{"formula": "Ag4Hg", "sg": "#71", "xc": "DFT (r2SCAN)", "theoretical VBM–CBM gap [eV]": 0.00}
{"formula": "MgZrRhZn", "sg": "#216", "xc": "DFT (r2SCAN)", "electron-phonon coupling parameter": 0.599, "mean free path l_e of conduction electrons at 300 K [nm]": 3.201}
{"formula": "Lu4Pd3PtBi4", "sg": "P-43m", "xc": "hybrid DFT (HSE06)", "longitudinal sound speed in the polycrystalline material [km s⁻¹]": 3.569, "v_t (polycrystal) [km s⁻¹]": 1.931, "Debye characteristic temperature from elastic data [K]": 222.0}
{"formula": "RbNaZnF6", "sg": "P312", "xc": "optPBE-vdW", "remark": "doubtful: a missing or small moment may come from starting with too little spin, or none", "DOS within ~0.2 eV of E_F [states/eV per atom]": 2.031}